4H-silicon carbide (space group P6₃mc), nearest-neighbor Ti_Si–Hᵢ pair, 4H polytype, charge 0, spin 1/2, on the quasi-cubic site of Si, about Cs symmetry, nucleus: Si with 4 C at 1.83 to 1.90 Å, 3.16 Å from the atom with the most spin, mean of 2 alike | HSE06 hybrid DFT (remark: this charge is never the stable one; the isotropic part lacks core polarization) | smallest-magnitude principal value of the ²⁹Si hyperfine tensor -8.99 MHz | ²⁹Si A-tensor principal component of second-largest magnitude -9.57 MHz | ²⁹Si A-tensor eigenvalue of greatest magnitude -11.7 MHz
SrTiO₃ glass, reaction Sr-O + NH3 → Sr-NH2 + H-O of one molecule with one Sr-O bond, one representative 2.5 Å Sr–O bond, attacked Sr bonded to 8 O, leaving O bonded to 1 Ti and 3 Sr at 94°, 106° and 114° to the bond, product state | r2SCAN+rVV10 (remark: a learned potential made the glass; other bonds change too) | net Bader charge of the strontium atom under attack 1.60 e | QTAIM charge of the leaving O atom -1.32 e | Bader charge on the N atom of the molecule -1.45 e | transferred-H Bader charge 0.60 e
V_O defect in the vicinity of the polar-face 4H-SiC/nitrided SiO₂ interface, 0.6 Å into the amorphous SiO2 from interface 2, the C face, (000-1), of 4H-SiC against nitrided SiO2, total charge 0, reaction: Si-C + H2 → Si-H + H-C | r2SCAN meta-GGA (remark: one path at one site in one model; may include a change elsewhere in the stack; not checked against measurements) | apparent activation energy relative to the separated neutral site and gas-phase H₂ 2.39 eV | final-state energy, E_FS, with the bare neutral site and H₂ in the gas phase as the energy zero 0.00 eV
In₂O₃ in the amorphous phase, O atom (bonded to 3 In; 3.31 Å from the defect) at interstitial H (charge -1; as a hydroxyl; nearest metals In at 2.5 Å, In at 2.6 Å, In at 2.7 Å, In at 2.9 Å and In at 3.0 Å) | r2SCAN meta-GGA (remark: such values missed their lab check; a learned potential made the glass; it may ionize in a larger cell; metals trap two of the electrons, and in HSE06 such forms are almost never as stable as charge +1) | C_Q (e²qQ/h) of ¹⁷O 3.85 MHz | asymmetry parameter of the nuclear quadrupole interaction 0.63
antipolar orthorhombic (Pbca) ZrO₂ co-doped with 3.12 cat.% Ca and 3.12 cat.% W, fully relaxed, single Zr₃₀CaWO₆₄ SQS | r2SCAN meta-GGA (remark: not checked against measurements) | relative energy with respect to the ferroelectric Pca2_1 phase -10.2 meV per formula unit
cubic gallium antimonide, Mn_Ga defect, charge state -1, 5 unpaired electrons, free-carrier scattering neglected | PBEsol (partly with r2SCAN force constants) + T-matrix and Boltzmann transport (remark: the same calculation in r2SCAN missed its lab check on dopants that give free carriers; the defect's scattering is probably a little low; leaves out scattering by the defect's spin or reorientation; the host's gap nearly or wholly closes in this functional) | defect concentration at which κ_latt(300 K) is 10% below its defect-free value 8.6e+18 cm^-3 | defect concentration at which κ_latt(300 K) is 50% below its defect-free value 1.6e+20 cm^-3
amorphous SiO₂ surface with 4.1 OH groups per square nanometer, reaction O-H* + O-Al(OMe)2* → (O)2Al(OMe)* + MeOH (later ligand exchange; following O-H* + Al(OMe)3 → O-Al(OMe)2* + MeOH; the grafted Al is bonded to one O and one OH of the surface), cell area 1.45 nm² | HSE06-D3(BJ)//r2SCAN+rVV10 with a CCSD(T) cluster correction (remark: not checked against measurements; one patch of a glass that a learned potential made) | energy of the separated products relative to the initial state 1.55 eV | reaction energy with the products still adsorbed -0.15 eV | ΔE_des (gaseous product) 1.70 eV
SiHI2 adsorbed on Si-terminated tetragonal MoSi2(112) precovered with 3.6 (Cp) per nm², supercell area of 1.65 nm² | r2SCAN+rVV10//rev-vdW-DF2 (remark: the same calculation in rev-vdW-DF2 missed its lab check on clean surfaces; the layer rearranges into a higher form than its reference, and a lower one may exist; the search may have missed a lower arrangement of the layer) | ΔE_form with HI, SiH₄ and H₂ gases as the energy reference -1.43 eV